Calculated properties

According to RPBE, migration of Ta atoms through the bulk molybdenum lattice (remark: the same calculation in r2SCAN missed its lab check) has a migration barrier of the pair of substitutional Ta and a vacancy on Mo sites of 1.26 eV.
According to r2SCAN, interfacial diffusion of Ta at the Mo(110)/TiN(111) coincidence interface with Ti-terminated TiN (14:13 supercell match, relative rotation 0.8°, with the strain (0.2% and -2.7%) applied to TiN) (remark: this method missed its lab check; an idealized interface) has a migration barrier of the pair of substitutional Ta and a vacancy on Mo sites (along [-111]) of 1.64 eV and a migration barrier of the pair of substitutional Ta and a vacancy on Mo sites (along [1-12]) of 1.64 eV.